First-principles data

## CdZnSb4 (space group P21/c)
perturbation theory (r2SCAN) results
electronic permittivity, as AMSET was given it: 13.2

## MgSb2 (space group I4_122), temperature: 600, bands: hse06, carriers: holes, doping: 19
perturbation theory (r2SCAN) results
electronic permittivity, as AMSET was given it: 13.8

## GaAl3Sb4 (space group P-43m)
perturbation theory (r2SCAN) results
electronic permittivity, as AMSET was given it: 11.2

## AuZnCuSiTe4 (space group I-4), temperature: 300, bands: hse06, carriers: electrons, doping: 19
perturbation theory (r2SCAN) results
electronic permittivity, as AMSET was given it: 12.4

## Sn15Al3NaK2 (space group P1), temperature: 900, bands: hse06, carriers: holes, doping: 19
perturbation theory (r2SCAN) results
electronic permittivity, as AMSET was given it: 16.4

## In4TeSe2 (space group Pnnm), temperature: 600, bands: hse06, carriers: electrons, doping: 19
perturbation theory (r2SCAN) results
electronic permittivity, as AMSET was given it: 14.0

## ZnMgSb4 (space group Pc), temperature: 900, bands: hse06, carriers: holes, doping: 19
perturbation theory (r2SCAN) results
electronic permittivity, as AMSET was given it: 11.0

## WZnN2 (space group P6_3/mmc)
perturbation theory (r2SCAN) results
electronic permittivity, as AMSET was given it: 11.9

## InY3Te6 (space group Cmc2_1), temperature: 900, bands: hse06, carriers: holes, doping: 19
perturbation theory (r2SCAN) results
electronic permittivity, as AMSET was given it: 9.0

## Ag2HgSiTe4 (space group Pc)
perturbation theory (r2SCAN) results
electronic permittivity, as AMSET was given it: 10.1

## B2O3 (space group Cmcm)
perturbation theory (r2SCAN) results
electronic permittivity, as AMSET was given it: 2.6

## FeSi-type RuSi (space group P2_13)
perturbation theory (r2SCAN) results
electronic permittivity, as AMSET was given it: 34.2

## KMgSb (space group P4/nmm)
perturbation theory (r2SCAN) results
electronic permittivity, as AMSET was given it: 6.6

## HgAsP (space group Pna21), temperature: 600, bands: hse06, carriers: holes, doping: 19
perturbation theory (r2SCAN) results
electronic permittivity, as AMSET was given it: 12.9

## Cd2ZnAs6 (space group F222), temperature: 900, bands: hse06, carriers: holes, doping: 19
perturbation theory (r2SCAN) results
electronic permittivity, as AMSET was given it: 13.1

## Sn3Co4LaSb9 (space group R3)
perturbation theory (r2SCAN) results
electronic permittivity, as AMSET was given it: 33.5

## MoW3Te8 (space group P6_3/mmc), temperature: 900, bands: hse06, carriers: electrons, doping: 19
perturbation theory (r2SCAN) results
electronic permittivity, as AMSET was given it: 14.7

## CuAu3Ga3AlTe8 (space group P-4), temperature: 600, bands: hse06, carriers: holes, doping: 19
perturbation theory (r2SCAN) results
electronic permittivity, as AMSET was given it: 13.2

## InBiSe3 (space group R3m)
perturbation theory (r2SCAN) results
electronic permittivity, as AMSET was given it: 12.0

## Ag5YBa2S6 (space group C2/m)
perturbation theory (r2SCAN) results
electronic permittivity, as AMSET was given it: 6.4

## ScAgSe2 (space group R3m), temperature: 300, bands: hse06, carriers: holes, doping: 19
perturbation theory (r2SCAN) results
electronic permittivity, as AMSET was given it: 8.4

## Sn3As4 (space group P-43m), temperature: 900, bands: hse06, carriers: holes, doping: 19
perturbation theory (r2SCAN) results
electronic permittivity, as AMSET was given it: 15.2

## NaSrHgBi (space group P42/mmc)
perturbation theory (r2SCAN) results
electronic permittivity, as AMSET was given it: 22.5

## SnTe (space group Pnma), temperature: 600, bands: hse06, carriers: electrons, doping: 19
perturbation theory (r2SCAN) results
electronic permittivity, as AMSET was given it: 20.2